Calculated properties

r²SCAN gives monoclinic Br2F4K2Ru [#12] an electron effective mass at 20° from the normal to the ab plane of 8.0 m0, an electron mass parallel to the b-axis of 16 m0 and a conduction-band effective mass along the [10−1] axis of 41 m0.